Computed values

## amorphous-phase InGaZnO4, Zn atom (bonded to 5 O; 3.03 Å from the defect) at an O vacancy holding two H (charge +2; as one H on metal and a hydroxyl; the missing O was bonded to 3 In and 1 Zn; nearest metals Zn at 1.7 Å, In at 2.2 Å, In at 2.3 Å, In at 2.5 Å and Zn at 3.0 Å)
r²SCAN results
remark: not checked against measurements; a learned potential made the glass; without the cell's charged background, about 0.2 eV higher per unit of positive charge; with the core hole its sign may differ
Zn 1s BE shift (initial state only) vs. mean Zn BE of the defect-free film: 0.23 eV
initial-state chemical shift of the Zn 1s XPS binding energy from the same atom's defect-free value: 0.21 eV